DFT results

| Compound | Theory | Remark | Result |
|---|---|---|---|
| Ni3Se2(10-11) (R32)/CuFeO2(01-12) (R-3m) junction | r2SCAN+rVV10 | this method failed a lab check: work of separation | work per unit area to separate the interface into two free surfaces 0.81 J/m^2 |
| Pt(001) on Ni2Si(210) (Co2Si structure) | r2SCAN+rVV10 | this method failed its lab check | reversible work per unit area to separate the interface into two free surfaces 4.11 J/m^2; work of adhesion (capped at twice the metal surface energy) 4.11 J/m^2; equilibrium contact angle 50 degrees |
| OsAs2(010) (Pnnm)/MgB7(001) (Imma) junction | r2SCAN+rVV10 | - | work per unit area to separate the interface into two free surfaces 2.29 J/m^2; shortest interatomic distance across the interface 2.00 Å; interface dipole potential step ΔV 0.31 eV |
| Ca4P2O(001) (I4/mmm)/Ba2ZnN2(001) (I4/mmm) junction | r2SCAN+rVV10 | - | work per unit area to separate the interface into two free surfaces 1.03 J/m^2; shortest interatomic distance across the interface 2.30 Å; interface dipole potential step ΔV 2.43 eV |
| SrMg(100) (Pm-3m)/Cu2CdGeSe4(001) (I-42m) junction | r2SCAN+rVV10 | this method failed a lab check: work of separation | work per unit area to separate the interface into two free surfaces 2.67 J/m^2 |
| Gd3BiO3(20-1) (C2/m)/BaTe2(101) (I4/mcm) junction | r2SCAN+rVV10 | - | work per unit area to separate the interface into two free surfaces 1.61 J/m^2; shortest interatomic distance across the interface 2.89 Å; interface dipole potential step ΔV 0.24 eV |
| RuGa2(111) (Fddd)/Cu2CdSiTe4(103) (I-42m) junction | r2SCAN+rVV10 | - | work per unit area to separate the interface into two free surfaces 1.24 J/m^2; shortest interatomic distance across the interface 2.33 Å; interface dipole potential step ΔV -0.02 eV |
| Ga(010) deposited on ZrO2(110) (polar orthorhombic hafnia type) | r2SCAN+rVV10 | this method failed a lab check: a work of adhesion's change between two substrates | reversible work per unit area to separate the interface into two free surfaces 0.98 J/m^2; work of adhesion (capped at twice the metal surface energy) 0.98 J/m^2; equilibrium contact angle 105 degrees |
| ThOS(001) (P4/nmm)/La2Sn2O7(100) (Fd-3m) junction | r2SCAN+rVV10 | - | work per unit area to separate the interface into two free surfaces 0.98 J/m^2; shortest interatomic distance across the interface 2.40 Å; interface dipole potential step ΔV 1.20 eV |
| WSe2(0001) (P63/mmc)/ZrS3(001) (P21/m) junction | r2SCAN+rVV10 | - | work per unit area to separate the interface into two free surfaces 0.30 J/m^2; shortest interatomic distance across the interface 3.49 Å; interface dipole potential step ΔV -0.02 eV |
| ErSb(100) (Fm-3m)/RuAl(110) (Pm-3m) junction | r2SCAN+rVV10 | - | work per unit area to separate the interface into two free surfaces 2.52 J/m^2; shortest interatomic distance across the interface 2.59 Å; contact potential difference -0.75 eV |
| Ag3AsSe3(11-20) (R3c)/MoO3(100) (Pnma) junction | r2SCAN+rVV10 | - | work per unit area to separate the interface into two free surfaces 0.31 J/m^2; shortest interatomic distance across the interface 2.30 Å; interface dipole potential step ΔV -1.50 eV |